DFT results

Formula & Symmetry & System & Theory & Remark & Electron effective mass m* [m0] \\
\hline
cubic Mg₈SiGe₃ & Pm-3m & - & WC & - & 0.23 \\
monoclinic Ga₄Se₃S & Cm & two-dimensional (2D) nanosheet, 1 layer & r2SCAN+D3(BJ) & - & 0.28 \\
ZrSnSe4 & I-4 & - & DFT (PBEsol) & - & 0.67 \\
SnPtS2Se2 & C2/m & sheet, 1 layer & PBE+D3(BJ) & - & 0.52 \\
tetragonal CsAuI₂Cl & I4/mmm & - & DFT (PBE) & - & 0.21 \\
tetragonal CsKH₂F₄ & I422 & - & DFT (PBEsol) & - & 0.52 \\
orthorhombic Sr₂Ca₂SnGe & Pmn2₁ & - & revTPSS & - & 0.21 \\
rhombohedral HgZnSSe & R3m & - & DFT-LDA & doubtful: the gap is so narrow that the bands may be inverted & 0.03 \\
rhombohedral AsSbI₆ & R3 & - & PBE+D3(BJ) & doubtful & 0.48 \\
monoclinic Al₅InGa₂N₈ & Cm & - & DFT (PBEsol) & - & 0.24 \\
InGa2AsP2 & Cc & - & DFT (PBEsol) & - & 0.06 \\
W2Se3Te & P21/m & - & DFT-LDA & - & 0.48 \\